Crystal  Space group  Method  Volume [Å³ per atom]
ScTlGe  F-43m  DFT (PBE)  26.2